Simulation summary

Calculations on Ge2RhSe2Te2 (No. 12) with r2SCAN+rVV10 yield a calculated band gap E_g of 0.00 eV.

With r2SCAN meta-GGA, we obtain for Ge2Ni2Pr (No. 139) (remark: 4f levels left out) a calculated band gap E_g of 0.00 eV.

Calculations on N9OP (No. 14) with r2SCAN+rVV10 yield a calculated band gap E_g of 4.37 eV.

Calculations on C16H16CoN2O4 (P-1) with r2SCAN+rVV10 yield a calculated band gap E_g of 1.25 eV.

Calculations on C22H14F2 (P-1) with HSE06 hybrid DFT yield a calculated band gap E_g of 3.78 eV.

With HSE06 hybrid DFT, we obtain for RbScAs2O7 (P21/c) a calculated band gap E_g of 5.84 eV.

With r2SCAN+U, we obtain for Bi5CoFe4O15 (No. 1) a calculated band gap E_g of 2.26 eV.

Calculations on CsF8Hg2Rb (No. 82) with HSE06 hybrid DFT yield a calculated band gap E_g of 2.11 eV.

Calculations on N3NiO9 (No. 46) with HSE06 hybrid DFT yield a calculated band gap E_g of 0.00 eV.

With HSE06 hybrid DFT, we obtain for C8H12FNO4S (No. 2) a calculated band gap E_g of 4.60 eV.

Calculations on LuNaO2 (No. 166) with HSE06 hybrid DFT yield a calculated band gap E_g of 5.59 eV.

With HSE06 hybrid DFT, we obtain for Br8Ca2MgSr (No. 10) a calculated band gap E_g of 5.31 eV.

With HSE06 hybrid DFT, we obtain for AsBaPRh2 (No. 107) a calculated band gap E_g of 0.00 eV.

Calculations on CaBeAsH (R-3m) with HSE06 hybrid DFT yield a calculated band gap E_g of 1.41 eV.

With HSE06 hybrid DFT, we obtain for Cl9Cs3Sc2 (No. 167) a calculated band gap E_g of 5.40 eV.

With r2SCAN meta-GGA, we obtain for La4CoSi (P-1) a calculated band gap E_g of 0.00 eV.

With HSE06 hybrid DFT, we obtain for C8H8Br2CoN4 (No. 98) a calculated band gap E_g of 3.60 eV.

Calculations on Rb3K5Br8 (R-3m) with HSE06 hybrid DFT yield a calculated band gap E_g of 5.60 eV.

Calculations on CaGe2Ni3 (No. 194) with r2SCAN meta-GGA yield a calculated band gap E_g of 0.00 eV.

With HSE06 hybrid DFT, we obtain for Co3S8Ta2 (No. 55) a calculated band gap E_g of 0.00 eV.

With HSE06 hybrid DFT, we obtain for LaN6Pa3 (No. 11) a calculated band gap E_g of 1.74 eV.

With r2SCAN+rVV10, we obtain for BrCl2Y (No. 12) a calculated band gap E_g of 4.55 eV.

Calculations on CaCuSi (P63/mmc) with r2SCAN meta-GGA yield a calculated band gap E_g of 0.00 eV.

With HSE06 hybrid DFT, we obtain for Li4TcH5 (I4/m) a calculated band gap E_g of 2.06 eV.

With HSE06 hybrid DFT, we obtain for La2N2Se2Zr (No. 139) a calculated band gap E_g of 1.56 eV.

With HSE06 hybrid DFT, we obtain for O13S2Sc2Te2 (No. 2) a calculated band gap E_g of 5.17 eV.

With HSE06 hybrid DFT, we obtain for AgF4In (No. 65) a calculated band gap E_g of 2.92 eV.

Calculations on Cd2Rb2S2Se (No. 12) with HSE06 hybrid DFT yield a calculated band gap E_g of 1.78 eV.

Calculations on Co4Nb2O9 (No. 165) with HSE06 hybrid DFT yield a calculated band gap E_g of 3.49 eV.

Calculations on DyO8Rb3V2 (No. 164) with HSE06 hybrid DFT (remark: 4f levels left out) yield a calculated band gap E_g of 4.98 eV.

With HSE06 hybrid DFT, we obtain for Ac3AlCu2O9 (No. 164) a calculated band gap E_g of 1.81 eV.

With r2SCAN meta-GGA, we obtain for CoCr3Ni12 (No. 123) a calculated band gap E_g of 0.00 eV.